Relaxed structures from a DFT study of interstitial H in amorphous In-Ga-Sn oxide (In:Ga:Sn = 4:1:1)

They can include metastable forms and reference structures, such as a clean host or a free molecule. Learned potentials proposed many of the starting structures, and made any amorphous part.

A periodic cell (Ga10HIn40O95Sn10, charge +1), relaxed in r2SCAN:
156
Lattice="12.4992 0 0 0 12.4992 0 0 0 12.4992" pbc="T T T"
O 0.174 0.59 0.04
O 7.404 4.869 0.063
Sn 3.791 0.226 0.323
In 0.709 5.209 0.533
O 12.305 7.27 0.455
O 7.777 10.868 0.536
In 3.987 6.796 0.666
In 10.253 7.794 0.826
O 2.781 11.077 0.835
O 10.31 11.341 1.028
In 7.248 1.35 1.123
O 4.707 4.858 1.062
O 2.451 8.341 1.2
In 12.294 10.986 1.194
O 1.514 3.415 1.366
O 5.486 0.101 1.465
O 11.157 2.121 1.646
In 3.787 3.121 1.72
In 10.419 4.158 1.705
O 7.008 7.097 1.672
Sn 0.637 1.516 1.796
O 9.584 6.068 1.831
O 8.594 3.074 1.909
O 2.765 1.188 1.993
In 7.037 4.567 2.059
O 5.334 9.79 2.103
O 9.184 8.798 2.337
Sn 8.796 10.862 2.274
In 0.902 7.671 2.403
O 5.872 2.86 2.529
O 11.966 9.229 2.454
In 3.229 9.859 2.488
O 8.275 0.335 2.61
O 12.193 5.002 2.576
O 2.051 5.853 2.605
O 0.459 12.158 2.712
O 4.454 7.222 2.81
Ga 5.996 8.211 2.795
Ga 8.526 7.047 3.108
Ga 1.29 4.066 3.266
In 9.486 1.836 3.399
In 5.619 11.744 3.418
O 3.154 3.595 3.711
O 7.341 10.616 3.732
O 3.458 11.603 3.681
O 0.843 2.203 3.752
O 7.756 5.39 3.885
O 10.115 10.841 3.936
In 3.667 5.686 3.99
In 2.804 1.192 4.18
O 7.069 7.881 4.241
Sn 10.943 8.921 4.242
O 2.285 9.111 4.161
O 10.476 3.73 4.256
O 9.976 7.148 4.292
O 0.066 7.452 4.357
In 11.507 5.667 4.497
O 5.197 0.946 4.577
In 12.048 11.834 4.557
O 10.868 0.969 4.652
In 5.992 2.882 4.699
O 8.07 2.572 4.88
O 5.35 4.922 5.004
O 0.682 4.391 5.153
Ga 6.48 6.399 5.239
In 11.863 2.58 5.533
In 8.968 4.566 5.522
O 12.266 9.97 5.542
In 2.757 10.766 5.533
In 8.485 10.811 5.459
O 1.357 12.399 5.551
In 1.529 7.923 5.754
O 4.957 10.975 5.755
O 2.686 6.118 5.894
O 9.778 9.198 5.97
O 3.287 1.559 6.218
O 5.192 7.385 6.293
O 10.763 5.424 6.428
O 7.667 12.416 6.435
O 7.865 6.226 6.49
Sn 4.995 0.376 6.628
Ga 1.676 4.45 6.713
In 8.367 1.808 6.888
O 5.98 2.156 6.871
O 2.859 9.154 6.892
In 5.22 9.35 7.044
O 10.534 1.934 7.114
In 8.48 8.045 7.149
O 7.334 9.764 7.079
Ga 1.832 0.762 7.219
O 0.917 2.561 7.174
O 8.213 3.793 7.272
Ga 4.173 6.102 7.258
O 0.334 7.864 7.489
In 11.351 9.709 7.561
O 3.195 11.93 7.617
O 3.241 4.372 7.686
O 10.161 11.48 7.709
O 5.651 5.184 7.974
In 11.362 6.355 8.184
O 0.636 4.945 8.305
In 5.015 3.211 8.414
In 7.827 11.503 8.392
O 5.777 12.092 8.385
O 0.488 0.203 8.475
Sn 7.599 5.254 8.464
O 10.06 8.23 8.508
Sn 10.912 0.642 8.621
O 3.459 6.945 8.85
In 2.013 8.789 8.767
Ga 0.351 3.131 8.918
O 8.62 1.031 9.001
O 7.289 7.291 8.999
O 9.496 5.502 9.069
O 4.848 9.572 9.058
O 4.044 1.449 9.207
O 12.489 9.759 9.363
Sn 4.093 11.788 9.521
O 11.493 2.289 9.742
O 6.941 3.682 9.718
In 2.547 5.177 9.705
O 2.507 10.544 9.956
In 5.367 7.848 10.078
O 8.347 10.472 10.056
O 1.613 3.292 10.245
O 4.135 3.904 10.268
O 11.714 6.622 10.268
In 8.774 8.401 10.254
In 0.706 11.806 10.457
O 11.063 12.277 10.502
Ga 3.091 2.216 10.63
Sn 8.056 2.177 10.59
O 1.666 7.995 10.716
O 2.548 0.388 11.04
In 10.173 5.209 10.993
Sn 12.199 8.453 10.974
O 9.519 3.263 11.267
O 5.485 6.284 11.443
H 1.982 6.833 11.424
O 4.912 11.606 11.405
O 7.014 8.472 11.505
In 5.655 4.125 11.646
O 10.392 9.142 11.613
In 9.429 11.309 11.616
O 9.051 6.843 11.721
O 2.327 5.919 11.82
In 10.962 1.772 11.889
O 6.527 2.157 11.862
In 2.593 9.579 11.879
O 8.895 0.849 11.96
O 4.436 8.642 11.977
O 0.492 10.158 11.958
O 3.941 2.193 12.32
Ga 7.217 6.726 12.324
O 11.505 4.329 12.35
In 5.992 10.089 12.455

A periodic cell (Ga10HIn40O95Sn10, charge +1), relaxed in HSE06:
156
Lattice="12.4992 0 0 0 12.4992 0 0 0 12.4992" pbc="T T T"
O 0.206 0.565 0.043
O 7.36 4.822 0.123
Sn 3.777 0.222 0.336
O 12.294 7.316 0.475
O 7.685 11.095 0.524
In 0.74 5.246 0.593
In 3.956 6.787 0.636
In 7.334 0.858 0.826
In 10.234 7.767 0.802
O 2.8 11.069 0.836
O 4.534 4.833 0.91
O 10.288 11.258 0.974
O 2.448 8.359 1.21
In 12.28 10.992 1.188
O 1.491 3.416 1.389
O 5.44 0.126 1.507
O 11.201 2.141 1.56
In 3.762 3.135 1.746
In 10.439 4.164 1.654
O 6.972 7.04 1.677
Sn 0.634 1.524 1.789
O 9.564 6.065 1.812
O 8.682 3.1 1.948
O 2.75 1.195 2.007
In 7.129 4.478 2.118
O 5.339 9.761 2.087
O 9.036 8.809 2.155
Sn 8.796 10.836 2.259
In 0.899 7.719 2.422
O 8.339 0.326 2.541
O 11.97 9.262 2.497
In 3.246 9.858 2.489
O 12.152 4.975 2.614
O 1.991 5.878 2.582
O 5.727 3.085 2.7
O 0.425 12.17 2.698
O 4.425 7.177 2.783
Ga 5.963 8.163 2.767
Ga 8.501 7.066 3.07
Ga 1.244 4.061 3.29
In 9.409 1.863 3.428
In 5.608 11.775 3.446
O 3.082 3.634 3.725
O 7.335 10.671 3.72
O 3.468 11.594 3.683
O 0.824 2.187 3.76
O 7.769 5.421 3.923
O 10.095 10.793 3.918
In 3.65 5.669 3.977
In 2.777 1.176 4.178
O 10.004 7.236 4.17
O 7.04 7.892 4.217
O 2.295 9.11 4.163
Sn 11.008 8.946 4.302
O 10.463 3.739 4.357
O 0.082 7.466 4.391
In 11.476 5.694 4.497
In 12.029 11.859 4.538
O 5.205 0.944 4.621
O 10.84 0.978 4.613
In 5.944 2.914 4.776
O 8.025 2.585 4.909
O 5.309 4.975 5.085
O 0.643 4.398 5.178
Ga 6.468 6.432 5.252
In 8.469 10.777 5.447
In 11.851 2.569 5.52
In 2.753 10.755 5.524
O 1.356 12.375 5.538
In 8.947 4.595 5.551
O 12.255 10.029 5.565
In 1.562 7.907 5.771
O 4.927 10.982 5.788
O 2.687 6.111 5.885
O 9.794 9.202 5.99
O 3.261 1.545 6.195
O 5.189 7.414 6.326
O 10.686 5.606 6.405
O 7.84 6.251 6.515
O 7.75 12.403 6.451
Sn 4.95 0.38 6.655
Ga 1.675 4.446 6.713
In 8.388 1.812 6.888
O 5.951 2.143 6.902
O 2.84 9.178 6.902
O 10.55 1.909 7.108
In 5.232 9.368 7.068
O 7.348 9.756 7.072
Ga 1.813 0.753 7.201
O 0.91 2.547 7.162
Ga 4.187 6.089 7.248
In 8.504 8.047 7.165
O 8.207 3.796 7.285
O 0.345 7.886 7.489
In 11.358 9.715 7.589
O 3.247 4.364 7.681
O 3.198 11.973 7.656
O 10.189 11.473 7.76
O 5.659 5.191 8.016
In 11.376 6.382 8.182
O 0.619 4.927 8.292
In 5.042 3.224 8.444
In 7.842 11.508 8.389
O 5.775 12.047 8.371
O 0.494 0.201 8.47
Sn 7.609 5.266 8.477
O 10.062 8.242 8.522
Sn 10.937 0.636 8.617
O 3.435 6.92 8.839
In 2.028 8.781 8.775
Ga 0.368 3.12 8.906
O 8.631 1.054 8.994
O 7.315 7.29 9.019
O 9.513 5.485 9.062
O 4.867 9.528 9.073
O 4.124 1.444 9.25
O 0.012 9.76 9.371
Sn 4.108 11.812 9.548
O 11.514 2.274 9.736
O 6.976 3.707 9.742
In 2.575 5.154 9.702
O 2.543 10.537 9.964
O 8.354 10.461 10.046
In 5.392 7.829 10.086
O 1.655 3.266 10.2
O 4.161 3.89 10.281
O 11.711 6.66 10.253
In 8.767 8.382 10.261
In 0.738 11.783 10.437
O 11.118 12.265 10.487
Ga 3.126 2.207 10.639
Sn 8.113 2.225 10.565
O 1.664 8.02 10.719
O 2.571 0.377 11.028
In 10.209 5.222 10.973
Sn 12.21 8.464 10.979
O 9.58 3.266 11.287
O 5.546 6.269 11.413
H 1.949 6.832 11.394
O 4.924 11.601 11.431
In 9.506 11.269 11.544
O 7.037 8.482 11.555
O 10.389 9.115 11.582
In 5.652 4.083 11.69
O 9.029 6.807 11.704
O 6.604 2.092 11.841
O 2.285 5.927 11.782
O 8.978 0.81 11.85
In 11.014 1.75 11.87
In 2.599 9.574 11.885
O 4.428 8.607 11.975
O 0.494 10.163 11.965
O 3.954 2.167 12.341
O 11.54 4.43 12.349
Ga 7.214 6.68 12.343
In 5.987 10.056 12.458

A periodic cell (Ga10HIn40O95Sn10, charge -1), relaxed in r2SCAN:
156
Lattice="12.4992 0 0 0 12.4992 0 0 0 12.4992" pbc="T T T"
O 7.442 4.898 0.015
In 5.952 10.045 0.1
Sn 3.837 0.183 0.289
O 12.109 7.383 0.332
O 7.777 10.824 0.603
In 10.12 7.87 0.768
O 2.82 11.023 0.79
In 3.832 6.717 1.031
O 10.324 11.361 1.037
In 7.267 1.367 1.14
O 4.919 4.836 1.145
In 12.283 10.888 1.226
O 1.499 3.369 1.296
O 2.323 8.34 1.411
O 5.516 0.075 1.458
O 11.228 2.148 1.559
O 6.98 7.203 1.636
Sn 0.678 1.464 1.739
In 3.876 3.095 1.694
In 10.547 4.249 1.716
O 9.529 6.092 1.772
O 2.794 1.161 1.946
O 8.702 3.142 1.907
In 7.076 4.563 2.003
In 0.664 7.279 2.183
O 5.235 9.802 2.231
Sn 8.824 10.909 2.321
O 9.196 8.843 2.379
O 5.974 2.784 2.507
O 12.005 9.168 2.455
O 8.356 0.392 2.6
O 12.238 5.172 2.623
In 3.055 9.974 2.586
O 2.187 5.793 2.696
O 0.495 12.12 2.695
Ga 5.969 8.226 2.845
O 4.512 7.143 3.019
Ga 1.307 4.104 3.123
Ga 8.531 7.062 3.095
In 9.56 1.899 3.392
In 5.61 11.738 3.432
O 0.833 2.254 3.668
O 3.192 3.497 3.674
O 7.389 10.699 3.798
O 3.476 11.728 3.757
O 7.728 5.399 3.855
O 10.168 10.882 3.956
In 2.742 1.242 4.193
In 3.625 5.61 4.169
O 10.023 7.134 4.221
O 7.101 7.894 4.25
Sn 10.962 8.918 4.201
O 10.544 3.752 4.284
O 0.131 7.462 4.306
O 2.42 9.329 4.389
O 5.446 0.923 4.622
O 10.941 0.988 4.613
In 11.583 5.683 4.595
In 12.122 11.84 4.593
In 6.067 2.885 4.678
O 8.141 2.587 4.907
O 5.364 4.873 5.042
O 0.725 4.365 5.197
Ga 6.454 6.393 5.195
In 8.967 4.596 5.498
O 12.272 9.948 5.55
In 8.551 10.909 5.534
O 1.346 0.025 5.624
In 11.955 2.548 5.561
In 1.509 8.058 5.733
In 2.78 10.94 5.719
O 4.98 11.028 5.847
O 9.751 9.194 5.912
O 2.64 6.23 5.956
O 3.415 1.494 6.171
O 5.172 7.402 6.248
O 10.626 5.582 6.406
O 7.802 6.229 6.47
O 7.569 12.476 6.52
Sn 5.16 0.438 6.625
In 8.394 1.859 6.946
O 5.979 2.286 6.909
Ga 1.537 4.533 6.859
O 2.87 9.194 7.008
In 5.19 9.33 7.027
O 10.565 1.898 7.098
In 8.416 8.069 7.079
O 7.313 9.833 7.074
O 0.983 2.569 7.276
O 8.257 3.843 7.285
Ga 4.108 6.224 7.299
Ga 2.082 0.967 7.514
O 0.291 7.858 7.47
In 11.317 9.692 7.54
O 10.186 11.5 7.597
O 3.203 11.897 7.727
O 3.074 4.643 7.858
O 5.569 5.217 7.948
O 0.239 4.818 8.196
In 11.237 6.36 8.205
In 4.772 3.311 8.32
O 9.988 8.259 8.443
Sn 7.503 5.271 8.453
In 7.657 11.552 8.468
O 0.545 0.23 8.586
Sn 10.966 0.6 8.608
O 5.701 12.435 8.586
O 3.368 1.805 8.814
In 1.87 8.8 8.784
O 3.663 7.201 8.892
O 7.235 7.376 8.913
O 8.595 1.027 9.005
Ga 0.311 3.147 9.025
O 9.354 5.547 9.117
O 5.079 9.764 9.064
O 12.431 9.772 9.368
Sn 4.102 11.567 9.573
O 11.382 2.275 9.727
O 6.871 3.663 9.687
O 8.329 10.505 10.031
In 2.823 5.678 10.08
In 5.399 7.967 10.107
O 2.527 10.391 10.068
O 11.487 6.688 10.248
In 8.738 8.426 10.194
O 4.042 3.909 10.298
H 1.065 5.432 10.276
In 0.73 11.77 10.506
O 11.035 12.25 10.503
Ga 2.993 2.233 10.596
Sn 8.018 2.185 10.573
O 1.323 3.022 10.607
O 1.612 7.9 10.668
O 2.751 0.302 10.899
In 10.027 5.235 11.041
Sn 12.159 8.416 10.999
O 5.609 6.236 11.21
O 9.481 3.252 11.276
O 4.999 11.539 11.438
O 6.977 8.545 11.494
O 10.32 9.211 11.549
In 5.663 4.151 11.6
In 9.403 11.287 11.629
O 8.958 6.916 11.697
In 10.934 1.721 11.852
O 6.514 2.178 11.883
O 8.854 0.832 11.951
In 2.535 9.344 11.977
O 0.492 10.126 11.966
In 0.965 4.574 12.128
O 4.429 8.508 12.139
O 2.662 5.718 12.198
O 3.908 2.161 12.276
O 11.467 4.4 12.317
Ga 7.136 6.75 12.287
O 0.233 0.537 12.473

A periodic cell (Ga10HIn40O95Sn10, charge -1), relaxed in HSE06:
156
Lattice="12.4992 0 0 0 12.4992 0 0 0 12.4992" pbc="T T T"
O 7.425 4.886 0.048
In 5.945 10.023 0.091
Sn 3.836 0.169 0.278
O 12.087 7.477 0.366
O 7.747 10.857 0.598
In 10.083 7.856 0.739
O 2.851 11.008 0.801
In 3.789 6.69 1.048
O 10.312 11.336 1.015
In 7.278 1.361 1.131
O 4.885 4.814 1.131
In 12.257 10.861 1.238
O 1.501 3.365 1.283
O 2.312 8.343 1.434
O 5.505 0.115 1.454
O 11.259 2.184 1.489
O 6.965 7.182 1.63
Sn 0.678 1.469 1.711
In 3.894 3.065 1.706
In 10.554 4.263 1.671
O 9.521 6.094 1.764
O 2.782 1.154 1.94
O 8.733 3.158 1.935
In 7.095 4.562 2.025
In 0.643 7.3 2.204
O 5.229 9.789 2.221
O 9.154 8.85 2.313
Sn 8.816 10.907 2.302
O 5.991 2.801 2.525
O 12.03 9.203 2.525
O 8.39 0.404 2.569
O 12.22 5.164 2.64
In 3.062 9.968 2.603
O 2.166 5.798 2.7
O 0.456 12.138 2.663
Ga 5.952 8.203 2.823
O 4.496 7.124 3.012
Ga 1.298 4.1 3.101
Ga 8.535 7.078 3.083
In 9.538 1.921 3.423
In 5.598 11.759 3.394
O 0.824 2.255 3.643
O 3.177 3.492 3.661
O 7.369 10.727 3.765
O 3.495 11.729 3.76
O 7.75 5.411 3.864
O 10.134 10.865 3.948
In 2.681 1.209 4.184
In 3.617 5.588 4.161
O 10.047 7.172 4.176
O 7.085 7.89 4.227
Sn 10.974 8.935 4.24
O 0.142 7.461 4.332
O 10.544 3.753 4.352
O 2.399 9.364 4.41
O 5.544 0.897 4.641
O 10.948 1 4.59
In 11.583 5.688 4.6
In 12.102 11.84 4.561
In 6.079 2.878 4.691
O 8.143 2.595 4.931
O 5.374 4.874 5.012
O 0.716 4.353 5.21
Ga 6.455 6.398 5.194
In 8.971 4.618 5.518
In 8.487 10.871 5.506
O 1.329 0.001 5.578
In 11.953 2.543 5.56
O 12.226 9.977 5.569
In 1.533 8.05 5.742
In 2.781 10.953 5.745
O 2.66 6.233 5.943
O 9.721 9.205 5.92
O 4.958 11.022 5.887
O 3.426 1.397 6.144
O 5.182 7.406 6.264
O 10.603 5.673 6.392
O 7.794 6.242 6.476
O 7.614 12.471 6.532
Sn 5.197 0.426 6.61
O 5.962 2.282 6.913
Ga 1.534 4.513 6.862
In 8.426 1.864 6.959
O 2.86 9.188 7.025
In 5.18 9.326 7.046
O 10.584 1.867 7.104
In 8.413 8.071 7.097
O 7.3 9.826 7.08
O 0.999 2.55 7.276
O 8.253 3.846 7.282
Ga 4.117 6.219 7.299
Ga 2.111 0.964 7.547
O 0.297 7.877 7.468
In 11.303 9.702 7.559
O 10.195 11.501 7.67
O 3.085 4.632 7.828
O 3.145 11.866 7.776
O 5.582 5.205 7.941
O 0.213 4.792 8.171
In 11.254 6.379 8.199
In 4.777 3.318 8.315
O 9.978 8.271 8.447
Sn 7.512 5.274 8.456
In 7.684 11.568 8.467
O 0.552 0.243 8.62
Sn 10.993 0.592 8.624
O 5.69 12.38 8.556
O 3.384 1.817 8.805
In 1.856 8.813 8.799
O 3.674 7.174 8.902
O 7.245 7.363 8.924
O 8.568 1.06 9.017
Ga 0.316 3.133 9.019
O 9.374 5.535 9.094
O 5.051 9.727 9.077
O 12.428 9.778 9.374
Sn 4.1 11.535 9.575
O 11.392 2.265 9.731
O 6.914 3.694 9.713
O 8.309 10.508 10.033
In 2.845 5.659 10.076
In 5.394 7.948 10.121
O 2.524 10.384 10.098
H 1.097 5.423 10.212
O 11.493 6.721 10.235
In 8.725 8.431 10.194
O 4.064 3.897 10.297
In 0.741 11.773 10.525
O 11.031 12.253 10.518
Ga 3.012 2.222 10.593
Sn 8.053 2.224 10.589
O 1.344 3.02 10.591
O 1.592 7.923 10.675
O 2.777 0.297 10.888
In 10.054 5.249 11.005
Sn 12.15 8.44 11.006
O 5.634 6.219 11.194
O 9.531 3.263 11.299
O 4.994 11.518 11.439
O 6.97 8.536 11.498
O 10.3 9.207 11.529
In 5.669 4.149 11.614
In 9.383 11.288 11.62
O 8.943 6.898 11.671
In 10.937 1.67 11.843
O 8.864 0.84 11.938
O 6.55 2.195 11.889
In 2.529 9.331 11.995
O 0.489 10.143 11.979
In 0.985 4.543 12.109
O 4.416 8.483 12.146
O 2.639 5.733 12.179
O 3.914 2.14 12.281
O 11.494 4.539 12.319
Ga 7.132 6.732 12.287
O 0.256 0.55 12.449

A periodic cell (Ga10HIn40O95Sn10, charge +1), relaxed in r2SCAN:
156
Lattice="12.4992 0 0 0 12.4992 0 0 0 12.4992" pbc="T T T"
O 0.191 0.555 0.019
In 5.997 10.196 0.045
O 7.456 4.864 0.099
Sn 3.801 0.27 0.327
O 12.362 7.288 0.426
In 0.766 5.222 0.556
In 3.961 6.764 0.639
O 7.8 10.918 0.578
O 2.834 11.075 0.744
In 10.345 7.837 0.89
O 10.326 11.339 1.04
In 7.254 1.361 1.146
O 4.827 4.859 1.161
O 2.479 8.358 1.151
In 12.31 10.954 1.161
O 5.509 0.062 1.447
O 1.51 3.379 1.393
O 11.16 2.108 1.614
In 3.773 3.155 1.723
In 10.415 4.162 1.679
O 7.072 7.099 1.739
Sn 0.633 1.501 1.786
O 8.589 3.091 1.933
O 9.662 6.109 1.894
O 2.784 1.179 1.972
In 6.977 4.542 2.085
O 5.363 9.803 2.156
Sn 8.816 10.888 2.314
In 0.964 7.711 2.424
O 9.225 8.82 2.409
O 11.932 9.191 2.407
In 3.247 9.874 2.415
O 8.28 0.353 2.637
O 5.86 2.802 2.579
O 12.186 4.958 2.588
O 2.033 5.85 2.604
O 0.467 12.13 2.684
O 4.458 7.22 2.775
Ga 6 8.2 2.815
Ga 8.534 7.04 3.137
Ga 1.267 4.037 3.283
In 9.461 1.866 3.435
In 5.626 11.751 3.429
O 3.455 11.599 3.63
O 0.839 2.161 3.75
O 3.146 3.59 3.713
O 7.352 10.647 3.776
O 7.723 5.383 3.912
In 3.673 5.683 3.944
O 10.11 10.873 3.96
O 2.233 9.07 4.052
In 2.799 1.197 4.157
Sn 10.899 8.921 4.226
O 10.432 3.728 4.263
O 0.024 7.451 4.331
O 7.074 7.897 4.265
O 9.935 7.142 4.381
In 11.481 5.658 4.477
In 12.024 11.851 4.523
O 5.198 0.909 4.621
O 10.857 0.99 4.671
In 5.952 2.86 4.747
O 8.033 2.56 4.922
O 5.317 4.916 5.075
O 0.645 4.347 5.159
Ga 6.489 6.4 5.235
In 2.686 10.744 5.414
In 8.943 4.564 5.55
O 12.232 9.978 5.5
In 8.469 10.849 5.512
O 1.327 12.367 5.536
In 11.813 2.608 5.572
In 1.495 7.894 5.729
O 2.624 6.102 5.781
O 4.852 10.953 5.786
O 9.735 9.234 5.976
O 3.244 1.528 6.176
O 5.123 7.353 6.192
O 10.775 5.357 6.428
O 7.853 6.251 6.524
O 7.576 12.405 6.504
Sn 4.93 0.345 6.668
Ga 1.696 4.423 6.69
O 2.756 9.216 6.823
In 8.295 1.809 6.935
O 5.932 2.116 6.938
In 5.162 9.299 7.013
O 10.461 1.946 7.137
Ga 4.176 5.944 7.063
O 7.26 9.748 7.138
Ga 1.763 0.763 7.186
O 0.884 2.543 7.199
In 8.471 8.072 7.176
O 8.119 3.805 7.277
O 3.35 4.25 7.423
O 0.253 7.925 7.432
In 11.318 9.736 7.539
O 10.101 11.494 7.713
O 3.14 12.049 7.718
O 5.653 5.311 8.072
In 11.379 6.359 8.149
O 0.688 4.966 8.281
In 5.018 3.323 8.428
O 5.643 11.896 8.435
O 0.429 0.152 8.453
Sn 7.622 5.282 8.496
O 3.161 6.769 8.507
O 10.082 8.23 8.499
In 7.76 11.504 8.452
Sn 10.894 0.649 8.62
In 1.874 9.013 8.688
H 3.751 7.552 8.776
Ga 0.367 3.183 8.934
O 4.516 8.864 8.922
O 8.543 1.036 9.037
O 9.541 5.466 9.061
O 7.423 7.312 9.086
O 4.128 1.611 9.299
O 12.449 9.81 9.372
Sn 3.967 12.08 9.619
O 11.528 2.285 9.739
O 6.944 3.733 9.762
In 2.387 5.419 9.967
O 2.544 10.63 9.963
O 8.346 10.455 10.086
O 11.773 6.593 10.232
O 1.577 3.403 10.295
O 4.093 4.08 10.264
In 5.688 7.93 10.259
In 8.922 8.405 10.311
O 1.753 7.979 10.523
In 0.678 11.824 10.481
O 11.028 12.305 10.514
Sn 8.045 2.207 10.629
Ga 3.095 2.407 10.667
O 2.542 0.508 10.997
In 10.237 5.204 10.985
Sn 12.307 8.385 10.999
O 9.549 3.264 11.263
O 4.938 11.698 11.391
O 5.558 6.334 11.546
O 10.493 9.144 11.633
In 9.423 11.329 11.64
In 5.663 4.179 11.652
O 7.176 8.521 11.654
O 9.151 6.833 11.771
In 2.655 9.515 11.796
In 10.971 1.769 11.886
O 6.521 2.204 11.902
O 0.562 10.129 11.941
O 8.876 0.866 11.987
O 2.465 5.74 12.025
O 4.55 8.726 12.005
O 3.954 2.252 12.329
O 11.542 4.346 12.364
Ga 7.34 6.72 12.422

A periodic cell (Ga10HIn40O95Sn10, charge +1), relaxed in HSE06:
156
Lattice="12.4992 0 0 0 12.4992 0 0 0 12.4992" pbc="T T T"
O 0.22 0.531 0.01
In 6.008 10.146 0.029
O 7.434 4.817 0.154
Sn 3.806 0.271 0.348
O 12.348 7.337 0.438
In 0.777 5.263 0.593
In 3.939 6.749 0.609
O 7.715 11.137 0.556
O 2.87 11.072 0.758
In 7.378 0.959 0.892
In 10.32 7.813 0.859
O 10.301 11.27 0.988
O 4.746 4.845 1.079
O 2.473 8.378 1.166
In 12.288 10.951 1.165
O 1.494 3.391 1.4
O 5.478 0.137 1.5
O 11.203 2.136 1.502
In 10.408 4.157 1.63
O 7.017 7.045 1.732
Sn 0.626 1.514 1.76
In 3.758 3.168 1.765
O 9.631 6.099 1.858
O 2.759 1.186 1.985
O 8.634 3.087 1.959
In 7.017 4.454 2.131
O 5.373 9.789 2.129
O 9.065 8.825 2.196
Sn 8.811 10.851 2.287
In 0.957 7.756 2.443
In 3.27 9.868 2.421
O 11.915 9.207 2.452
O 8.341 0.333 2.593
O 12.136 4.931 2.619
O 1.97 5.885 2.578
O 0.428 12.146 2.67
O 5.708 2.995 2.782
O 4.424 7.199 2.76
Ga 5.97 8.168 2.783
Ga 8.505 7.057 3.083
Ga 1.214 4.034 3.291
In 5.63 11.784 3.43
In 9.36 1.895 3.488
O 3.477 11.593 3.638
O 0.806 2.149 3.738
O 3.059 3.644 3.723
O 7.343 10.677 3.751
O 7.717 5.406 3.937
In 3.639 5.68 3.926
O 10.091 10.807 3.935
In 2.733 1.155 4.142
O 2.241 9.076 4.063
O 9.957 7.227 4.25
O 7.051 7.907 4.231
Sn 10.969 8.939 4.296
O 10.408 3.73 4.352
O 0.043 7.46 4.374
In 11.45 5.681 4.473
In 11.996 11.867 4.505
O 10.825 0.993 4.624
O 5.284 0.871 4.69
In 5.893 2.88 4.854
O 7.985 2.583 4.967
O 0.6 4.346 5.179
O 5.259 4.975 5.163
Ga 6.477 6.432 5.234
In 2.687 10.728 5.407
In 11.805 2.586 5.546
O 12.223 10.033 5.527
In 8.437 10.797 5.49
O 1.323 12.344 5.526
In 8.92 4.595 5.577
O 2.618 6.089 5.775
In 1.52 7.877 5.764
O 4.814 10.936 5.838
O 9.747 9.233 6
O 3.24 1.497 6.114
O 5.122 7.378 6.216
O 10.696 5.541 6.402
O 7.825 6.271 6.538
O 7.667 12.388 6.515
Sn 4.916 0.334 6.681
Ga 1.692 4.418 6.682
O 2.726 9.236 6.844
In 8.324 1.809 6.944
O 5.907 2.107 6.978
Ga 4.21 5.9 7.02
In 5.169 9.296 7.046
O 10.492 1.912 7.125
O 7.269 9.737 7.132
Ga 1.769 0.761 7.17
O 0.89 2.522 7.178
In 8.486 8.068 7.192
O 8.149 3.805 7.306
O 3.344 4.228 7.429
O 0.255 7.949 7.441
In 11.324 9.74 7.574
O 10.143 11.488 7.765
O 3.168 12.122 7.764
O 5.665 5.284 8.078
In 11.39 6.387 8.151
O 0.662 4.942 8.261
In 7.785 11.51 8.445
O 5.663 11.886 8.438
O 0.463 0.158 8.462
In 5.023 3.323 8.463
Sn 7.625 5.287 8.505
O 3.173 6.713 8.501
O 10.076 8.245 8.513
Sn 10.942 0.637 8.61
In 1.886 9.044 8.711
H 3.739 7.495 8.772
Ga 0.389 3.164 8.91
O 4.517 8.835 8.933
O 8.551 1.057 9.026
O 9.543 5.478 9.058
O 7.422 7.309 9.092
O 4.204 1.609 9.369
O 12.473 9.823 9.383
Sn 4.011 12.093 9.65
O 11.552 2.272 9.725
O 6.971 3.758 9.788
In 2.43 5.37 9.953
O 2.581 10.653 9.982
O 8.357 10.447 10.073
O 1.627 3.373 10.243
O 11.764 6.636 10.22
O 4.124 4.064 10.3
In 5.688 7.908 10.263
In 8.909 8.389 10.308
O 1.757 8.029 10.529
In 0.718 11.828 10.491
O 11.083 12.297 10.498
Sn 8.097 2.251 10.592
Ga 3.131 2.393 10.701
O 2.579 0.509 11.024
In 10.255 5.227 10.966
Sn 12.32 8.401 11.005
O 9.602 3.273 11.26
O 4.96 11.691 11.428
O 5.609 6.311 11.526
O 10.489 9.122 11.598
In 9.491 11.292 11.572
In 5.677 4.134 11.701
O 9.11 6.814 11.748
O 7.17 8.536 11.665
In 11.017 1.752 11.846
In 2.659 9.523 11.812
O 8.963 0.836 11.875
O 6.604 2.144 11.887
O 2.42 5.784 11.982
O 4.536 8.687 12.005
O 0.564 10.142 11.957
O 3.981 2.243 12.371
O 11.553 4.453 12.366
Ga 7.325 6.673 12.433
